## gaseous Cu(NEt2)⁺, cation of: (diethylamido)copper
ωB97M-V//ωB97X-D3(BJ) results
ground state multiplicity M: 2

## amorphous Ga-Zn oxide (Ga:Zn = 5:1), Zn atom (bonded to 4 O; to 5 O without the defect; 2.21 Å from the defect) at an O vacancy (charge 0; the missing O was bonded to 2 Ga and 2 Zn; nearest metals Zn at 1.6 Å, Ga at 1.6 Å, Zn at 2.2 Å, Ga at 2.3 Å and Ga at 3.2 Å)
r2SCAN meta-GGA results
remark: not checked against measurements; a learned potential made the glass; with the core hole its sign may differ
initial-state Zn 1s core-level shift (CLS) from the mean Zn binding energy in the defect-free film: -0.14 eV
initial-state chemical shift of the Zn 1s XPS binding energy from the same atom's defect-free value: -0.10 eV

## 3R-MoS2 in R3m, Ru on Mo's site, with the pure elements as reservoirs
r²SCAN+rVV10 with HSE06 band edges results
remark: not checked against measurements
defect formation energy with EF halfway between the VBM and CBM: 3.02 eV
defect charge state q (EF at midgap): 0.00 e

## reaction SiN(CH3)2* → N(CH3)2* + Si* on Si-terminated TiSi(210) (axes b < c < a)
harmonic transition-state theory on optB88-vdW//rev-vdW-DF2 results
remark: the same calculation in rev-vdW-DF2 missed its lab check on barriers
lg(k_fwd/s⁻¹) at 200 °C: 5.0
lg(k_fwd/s⁻¹) at 300 °C: 6.5
lg(k_fwd/s⁻¹) at 400 °C: 7.6
300 °C reverse rate constant per site at unit coverages, log10(k/s⁻¹): 9.4

## reaction P(O)H2(g) + e⁻ → P(O)H(g) + H⁻(g)
r²SCAN-D4//ωB97X-D3(BJ) results
remark: not checked against measurements
thermochemical onset at 0 K: 1.65 eV

## CaTiO3 in the perovskite structure with 4 La and 4 Al substituting for Ca and Ti, respectively, per 8 f.u., one quasi-random cell, stress-free, space group P1
r²SCAN+rVV10 results
remark: not checked against measurements
effective coordination number of La: 10.1
maximum La displacement from the ideal position: 0.13 angstrom
mean titanium–ligand distance: 1.940 angstrom
shortest bond distance involving titanium: 1.880 angstrom
effective coordination number of Ti: 5.9
maximum Ti displacement from the ideal position: 0.08 angstrom

## B2H6 adsorbed on Ru(0001)-(2×2)-O with 0.25 ML O in hcp hollows, coverage 0.99 per nm², reacted: split into B2H5 (on Ru) and H (on Ru), 2 B-H bonds opened
r²SCAN+rVV10 results
remark: not checked against measurements; other products may be lower
energy change on reactive adsorption of the gas-phase molecule (negative if exothermic): -2.03 eV

## non-crystalline In–Ga–Zn oxide with [In]:[Ga]:[Zn] = 1:3:6, O atom (bonded to 1 In and 2 Zn; 2.22 Å from the defect) at interstitial H (charge +1; as a hydroxyl; nearest metals Zn at 2.5 Å, In at 2.5 Å, Zn at 2.8 Å, In at 2.8 Å and Zn at 2.8 Å)
r2SCAN meta-GGA results
remark: not checked against measurements; a learned potential made the glass; without the cell's charged background, about 0.2 eV higher per unit of positive charge; with the core hole its sign may differ
initial-state O 1s core-level shift (CLS) from the mean O binding energy in the defect-free film: -0.07 eV
initial-state chemical shift of the O 1s XPS binding energy from the same atom's defect-free value: 0.26 eV

## zinc-blende SiGe in No. 216, pair made of a phosphorus atom occupying a germanium lattice site and a missing silicon atom (PGe–VSi), an ordered alloy, charge -2, spin 1/2, about Cs symmetry, nucleus: Si with 4 Ge at 2.40 to 2.42 Å, 6.32 Å from the atom with the most spin, mean of 2 alike
HSE06 hybrid DFT results
remark: the isotropic part lacks core polarization
smallest-magnitude principal value of the ²⁹Si hyperfine tensor: -9.66 MHz
intermediate-magnitude principal value of the ²⁹Si hyperfine tensor: -9.99 MHz
²⁹Si principal hyperfine coupling constant of largest magnitude: -16.9 MHz

## bare Mo(110), one impact of a neutral 35 eV Ar atom, incident along the normal, on a line that passes 0.87 Å from Mo at the top and 0.84 Å from Mo 2.1 Å below the top, slab at 0 K, depths below the host's highest atom, negative above it
r²SCAN molecular dynamics results
remark: one trajectory, not a mean
ΔPE at 137.7 fs: 16.78 eV
ΔPE at 179.3 fs: 12.35 eV

## amorphous SiO2 with 4.1 Si-CH3 groups/nm², C atom (in a molecule with no bond to the surface; bonded to 2 C and Si) of intact adsorbed SiPh(OMe)3, coverage 0.69 per nm²
r²SCAN on r²SCAN+rVV10 geometries results
remark: one small patch, and a learned potential made the glass
ground-state Bader charge of C: -0.66 e
Bader charge of C with the core hole (hole charge included): -1.50 e
number of electrons gained by the adsorbate on core-hole formation from Bader analysis, which overestimates the charge transfer: 0.06

## substitutional N at the O site in low-density amorphous InGaZnO4 (ρ = 4.75 g/cm³), at an O site originally bonded to Ga at 1.83 Å, Ga at 1.85 Å, Zn at 1.90 Å, Fermi level at the conduction band minimum, against ½N2 and ½O2
HISS results
remark: a learned potential made the glass; not checked against measurements, and a related check on crystals missed; one site in one model
defect formation energy E^f[X^q] for q = -1: 4.31 eV

## diamond-cubic Ge, arsenic hopping between interstitial positions, path: the lowest for long-range travel, charge +1
r2SCAN meta-GGA results
remark: a rival form or path lies close; this method missed its lab check
lowest eigenvalue of the saddle-point elastic dipole tensor relative to the orientation-averaged ground state (positive for lattice expansion): -10.1 eV
intermediate principal value of the saddle-point elastic dipole tensor relative to the orientation-averaged ground state (positive = expansive): -0.9 eV
ΔP_max, largest principal elastic dipole of the transition state after subtracting the orientation-averaged ground-state dipole (positive for dilatation of the crystal): 7.0 eV

## gas-phase dissociation AlCpH2 → AlCpH + H
CCSD(T)//ωB97X-D3(BJ) results
remark: not checked against measurements
energy required to break the bond at T = 0 K: 3.36 eV

## monoclinic HfO2, pair made of a zirconium atom occupying a hafnium lattice site and interstitial oxygen (Zr_Hf–O_i), charge -2
r2SCAN meta-GGA results
remark: such values missed their lab check
oxygen 1s initial-state chemical shift in binding energy, referenced to the perfect lattice, for the atom with the 2nd highest value among 3 distinct kinds lying 3.0 Å from the centre of the defect: -0.51 eV
initial-state O 1s BE shift vs. pristine bulk (one atom at 3.0 Å from the defect center, highest-valued of 3 distinct environments there): -0.31 eV
O 1s initial-state CLS (binding-energy scale, perfect-crystal reference) of one atom at a distance of 3.1 Å from the defect centre: -0.42 eV
O 1s initial-state CLS (binding-energy scale, perfect-crystal reference) of one atom at a distance of 3.2 Å from the defect centre: -0.55 eV
O 1s initial-state CLS (binding-energy scale, perfect-crystal reference) of one atom at a distance of 3.3 Å from the defect centre: -0.46 eV
O 1s initial-state CLS (binding-energy scale, perfect-crystal reference) of one atom at a distance of 3.5 Å from the defect centre: -0.68 eV

## N occupying the oxygen site in amorphous 1:1:2 In-Ga-Zn oxide, at an O site originally bonded to Zn at 1.92 Å, Zn at 1.95 Å, In at 2.11 Å
HSE06 (relaxed in HSE06) results
remark: a learned potential made the glass; not checked against measurements, and a related check on crystals missed; the RPA puts such levels lower in energy; one site in one model; includes a lasting rearrangement of the glass
E_CBM - E(-/+): 0.49 eV